First-principles data

[SevenNet-0 (machine-learned potential)] hexagonal LaH3O3, V_{La}^{0}, 28 atoms per supercell, pure elements as reference: defect formation energy = 13.05 eV
[DFT (r2SCAN)] monoclinic ordered ZnS0.5Te0.5 (space group Cm), Se_{Te} (site 2 of 3), 1 of 9 replaced: ΔE_sub = -0.79 eV
[MACE-MPA-0 (machine-learned potential)] tetragonal Bi3 O2 Sr7 (space group I4/mmm), V_{O}^{0}, 24 atoms per supercell, pure elements as reference: defect formation energy = 6.60 eV
[r2SCAN+rVV10] In7N2PAs4 (space group Imm2), neutral N vacancy (site 1 of 2), 28-atom cell, from the pure elements (remark: doubtful: it includes the strain energy of another functional's geometry): defect formation energy = 0.38 eV
[hybrid DFT (HSE06)] hexagonal hafnium lead carbide (space group P63/mmc): calculated energy band gap = 0.00 eV
[r2SCAN+D4] monoclinic In1 Li1 O6 Si2 (space group C2/c), (001) surface plane, 10.1 Å thin film (remark: doubtful: it includes the strain energy of another functional's geometry): specific surface energy = 1.58 J/m^2
[hybrid DFT (HSE06)] monoclinic Cu4 Ge1 Mg2 S5 Se3 Si1 (space group Cm): ΔH_f = -0.73 eV atom⁻¹
[DFT-PBEsol] monoclinic Au2 Ca1 Mg2 (space group P2/m), Pd_{Au}, 1 of 12 replaced: N(E) within ~0.4 eV of E_F = 0.451 states/eV per atom
[DFT-PBEsol] tetragonal As1 Hf1 Ti1 (space group I4/mmm): single-crystal elastic constant C33 = 284.0 GPa, single-crystal elastic constant C44 = 67.68 GPa, Poisson's ratio (Voigt–Reuss–Hill average) = 0.291, polycrystalline longitudinal sound velocity = 5.070 km s⁻¹, transverse wave speed c_T in a polycrystalline solid = 2.754 km s⁻¹, θ_D^el = 356.9 K
[PBEsol+SOC] CsMnO6At (space group P312) (remark: doubtful: the moment doesn't fit the electron count, so bands are partly filled on this k-mesh): maximum local spin moment = 2.511 Bohr magnetons, max. abs. orbital moment on a single atom = 0.033 Bohr magnetons
[DFT (LDA)] tetragonal C3A (space group I4/mmm), S_{O} (next to 1 Al), 1 of 30 replaced (remark: doubtful: it includes the strain energy of another functional's geometry): ΔE_sub = 3.70 eV
[AM05] monoclinic Al6 La2 Pd7 Pt1 (space group Pm): calculated energy band gap = 0.00 eV